First-principles data

We ran r2SCAN+rVV10 on PbLu2Te4 (space group P2/m, monoclinic) and found that its theoretical smallest same-k valence-to-conduction gap with SOC is 1.01 eV.
We ran r²SCAN on Li4BiInO6 (space group C2) and found that its theoretical smallest same-k valence-to-conduction gap with SOC is 2.62 eV.